crystal & symmetry & system & functional & remark & result \\
\hline
tetragonal GeO$_2$ & - & germanium vacancy defect & PBE0 & v_Ge can rearrange into a lower defect & (2-/3-) level relative to the valence band maximum 2.23 eV \\
calcite CaCO3 & R-3c & (0001) surface, ending in half a plane of Ca over CO3 & r²SCAN & - & out-of-plane displacement of outer calcium atoms (positive away from the slab centre) -0.24 angstrom \\